r²SCAN ΔSCF run on low-density amorphous InGaZnO4 (4.75 g/cm³), O atom (neighbours Ga at 1.88 Å (which has 3 O), Zn at 2.08 Å (4 O), In at 2.18 Å (5 O), In at 2.48 Å (6 O); 2.57 Å from the defect) at an O vacancy holding one H (charge +1; as H on metal; the missing O was bonded to 2 Ga and 1 Zn; nearest metals Ga at 1.7 Å, Ga at 1.9 Å, Zn at 2.3 Å, Ga at 3.6 Å and In at 3.8 Å) (remark: not checked against measurements; a learned potential made the glass; without the cell's charged background, about 0.2 eV higher per unit of positive charge) finished: core-level O 1s binding-energy shift (relative to its element's mean in the defect-free film) = 0.56 eV